First-principles data

r2SCAN gives EuUS2 (#166) a weighted surface energy of the Wulff shape of 0.62 J/m^2, a largest {hkl} Wulff area fraction of 100 %, a flatness of the minimum-surface-energy crystal shape of 1, a crystal elongation from the Wulff construction of 1.04, a sphericity (Wulff construction) of 0.81 and an E_f of a 5 nm nanoparticle of -1.919 eV/atom.

r²SCAN+rVV10 predicts that SbP4 (#12) (remark: with most of the surface rearranged) has a weighted surface energy of the Wulff shape of 0.37 J/m^2, a largest {hkl} Wulff area fraction of 35 %, a flatness of the minimum-surface-energy crystal shape of 1.86, a crystal elongation from the Wulff construction of 1.65, a sphericity (Wulff construction) of 0.78 and an E_f of a 5 nm nanoparticle of 0.132 eV/atom.

r²SCAN+rVV10 predicts that KNb8P4Se8 (#187) has a weighted surface energy of the Wulff shape of 0.53 J/m^2, a largest {hkl} Wulff area fraction of 63 %, a flatness of the minimum-surface-energy crystal shape of 4.58, a crystal elongation from the Wulff construction of 1, a sphericity (Wulff construction) of 0.66 and an E_f of a 5 nm nanoparticle of -0.967 eV/atom.

PBEsol predicts that V14N15 (#187) has a weighted surface energy of the Wulff shape of 2.03 J/m^2, a largest {hkl} Wulff area fraction of 57 %, a flatness of the minimum-surface-energy crystal shape of 2.39, a crystal elongation from the Wulff construction of 1, a sphericity (Wulff construction) of 0.76 and an E_f of a 5 nm nanoparticle of -1.112 eV/atom.

r²SCAN+rVV10 predicts that CsY21B28Cl14 (#147) has a weighted surface energy of the Wulff shape of 0.32 J/m^2, a largest {hkl} Wulff area fraction of 81 %, a flatness of the minimum-surface-energy crystal shape of 7.77, a crystal elongation from the Wulff construction of 1, a sphericity (Wulff construction) of 0.50 and an E_f of a 5 nm nanoparticle of -1.145 eV/atom.

As measured, Si3N4 (phase not stated) has a mean surface energy of 1.8 J/m² (powder, clean, not oxidised). r2SCAN gives silicon nitride (Si3N4) (#12) a weighted surface energy of the Wulff shape of 1.69 J/m^2, a largest {hkl} Wulff area fraction of 36 %, a flatness of the minimum-surface-energy crystal shape of 1.13, a crystal elongation from the Wulff construction of 1.6, a sphericity (Wulff construction) of 0.84 and an E_f of a 5 nm nanoparticle of -0.987 eV/atom.

r2SCAN predicts that Na2La2Ti2SiO10 (I4/mmm) (face: (0 0 1)) has a weighted surface energy of the Wulff shape of 0.75 J/m^2, a largest {hkl} Wulff area fraction of 52 %, a flatness of the minimum-surface-energy crystal shape of 2.07, a crystal elongation from the Wulff construction of 1, a sphericity (Wulff construction) of 0.81 and an E_f of a 5 nm nanoparticle of -3.128 eV/atom.

r2SCAN predicts that LaY2ScNi4 (#25) has a weighted surface energy of the Wulff shape of 1.02 J/m^2, a largest {hkl} Wulff area fraction of 38 %, a flatness of the minimum-surface-energy crystal shape of 1.52, a crystal elongation from the Wulff construction of 1.06, a sphericity (Wulff construction) of 0.88 and an E_f of a 5 nm nanoparticle of -0.167 eV/atom.

r²SCAN+D4 predicts that BiPtTe (#156) has a weighted surface energy of the Wulff shape of 0.59 J/m^2, a largest {hkl} Wulff area fraction of 42 %, a flatness of the minimum-surface-energy crystal shape of 1.82, a crystal elongation from the Wulff construction of 1, a sphericity (Wulff construction) of 0.87 and an E_f of a 5 nm nanoparticle of -0.229 eV/atom.

r2SCAN predicts that WSi2 (Cccm) has a weighted surface energy of the Wulff shape of 2.28 J/m^2, a largest {hkl} Wulff area fraction of 23 %, a flatness of the minimum-surface-energy crystal shape of 1.04, a crystal elongation from the Wulff construction of 1.05, a sphericity (Wulff construction) of 0.96 and an E_f of a 5 nm nanoparticle of -0.034 eV/atom.

r2SCAN predicts that LaAcAl2O6 (Fm-3m) has a weighted surface energy of the Wulff shape of 1.56 J/m^2, a largest {hkl} Wulff area fraction of 64 %, a flatness of the minimum-surface-energy crystal shape of 1, a crystal elongation from the Wulff construction of 1, a sphericity (Wulff construction) of 0.97 and an E_f of a 5 nm nanoparticle of -3.465 eV/atom.

r2SCAN gives Sc5Mg2Hf2Ga4B16 (#166) a weighted surface energy of the Wulff shape of 1.44 J/m^2, a largest {hkl} Wulff area fraction of 61 %, a flatness of the minimum-surface-energy crystal shape of 2.99, a crystal elongation from the Wulff construction of 1 and an E_f of a 5 nm nanoparticle of -0.541 eV/atom.

r²SCAN+rVV10 predicts that Rb2MgSnS4 (#121) has a weighted surface energy of the Wulff shape of 0.40 J/m^2, a largest {hkl} Wulff area fraction of 50 %, a flatness of the minimum-surface-energy crystal shape of 1, a crystal elongation from the Wulff construction of 2.07, a sphericity (Wulff construction) of 0.86 and an E_f of a 5 nm nanoparticle of -1.159 eV/atom.

r²SCAN+rVV10 gives TbLuBr3 (#12) a weighted surface energy of the Wulff shape of 0.21 J/m^2, a largest {hkl} Wulff area fraction of 37 %, a flatness of the minimum-surface-energy crystal shape of 1.19, a crystal elongation from the Wulff construction of 4.59, a sphericity (Wulff construction) of 0.71 and an E_f of a 5 nm nanoparticle of -1.625 eV/atom.

r2SCAN predicts that SrZr4N5 (C2/m) has a weighted surface energy of the Wulff shape of 1.19 J/m^2, a largest {hkl} Wulff area fraction of 61 %, a flatness of the minimum-surface-energy crystal shape of 1.08, a crystal elongation from the Wulff construction of 1.05, a sphericity (Wulff construction) of 0.84 and an E_f of a 5 nm nanoparticle of -1.596 eV/atom.

r2SCAN gives La3GaHf5Se3S10 (#12) a weighted surface energy of the Wulff shape of 0.20 J/m^2, a largest {hkl} Wulff area fraction of 80 %, a flatness of the minimum-surface-energy crystal shape of 7.16, a crystal elongation from the Wulff construction of 1.07, a sphericity (Wulff construction) of 0.51 and an E_f of a 5 nm nanoparticle of -1.815 eV/atom.

r²SCAN+rVV10 gives K2W6Se3S3 (P-3) a weighted surface energy of the Wulff shape of 0.42 J/m^2, a largest {hkl} Wulff area fraction of 84 %, a flatness of the minimum-surface-energy crystal shape of 1, a crystal elongation from the Wulff construction of 4.28, a sphericity (Wulff construction) of 0.74 and an E_f of a 5 nm nanoparticle of -0.559 eV/atom.

r2SCAN predicts that NaMn7Ir6As (P4/nmm) has a weighted surface energy of the Wulff shape of 0.60 J/m^2, a largest {hkl} Wulff area fraction of 82 %, a flatness of the minimum-surface-energy crystal shape of 8.01, a crystal elongation from the Wulff construction of 1 and a sphericity (Wulff construction) of 0.49.

r2SCAN predicts that Hf11Sn2N10 (#187) has a weighted surface energy of the Wulff shape of 0.76 J/m^2, a largest {hkl} Wulff area fraction of 71 %, a flatness of the minimum-surface-energy crystal shape of 5.41, a crystal elongation from the Wulff construction of 1, a sphericity (Wulff construction) of 0.60 and an E_f of a 5 nm nanoparticle of -1.522 eV/atom.

r²SCAN+rVV10 gives CsHf4Ge4Te4 (#65) a weighted surface energy of the Wulff shape of 0.59 J/m^2, a largest {hkl} Wulff area fraction of 54 %, a flatness of the minimum-surface-energy crystal shape of 3, a crystal elongation from the Wulff construction of 1.02, a sphericity (Wulff construction) of 0.76 and an E_f of a 5 nm nanoparticle of -0.694 eV/atom.

r2SCAN predicts that Ni3P-type Ta3Ge (face: (0 0 1)) has a weighted surface energy of the Wulff shape of 2.45 J/m^2, a largest {hkl} Wulff area fraction of 28 %, a flatness of the minimum-surface-energy crystal shape of 1, a crystal elongation from the Wulff construction of 1.05, a sphericity (Wulff construction) of 0.97 and an E_f of a 5 nm nanoparticle of 0.018 eV/atom.

r2SCAN predicts that Ti6Sn2C (Fm-3m) (face: (1 0 0)) has a weighted surface energy of the Wulff shape of 1.73 J/m^2, a flatness of the minimum-surface-energy crystal shape of 1, a crystal elongation from the Wulff construction of 1, a sphericity (Wulff construction) of 0.93, an E_f of a 5 nm nanoparticle of -0.290 eV/atom and a {100} Wulff area fraction of 33 %.

r²SCAN+D4 predicts that Bi7Te5 (#164) has a weighted surface energy of the Wulff shape of 0.29 J/m^2, a largest {hkl} Wulff area fraction of 46 %, a flatness of the minimum-surface-energy crystal shape of 1.94, a crystal elongation from the Wulff construction of 1, a sphericity (Wulff construction) of 0.84 and an E_f of a 5 nm nanoparticle of -0.073 eV/atom.

r2SCAN gives Pr4Th6H6Se15 (#176) a weighted surface energy of the Wulff shape of 0.48 J/m^2, a largest {hkl} Wulff area fraction of 77 %, a flatness of the minimum-surface-energy crystal shape of 1, a crystal elongation from the Wulff construction of 2.45, a sphericity (Wulff construction) of 0.83 and an E_f of a 5 nm nanoparticle of -1.717 eV/atom.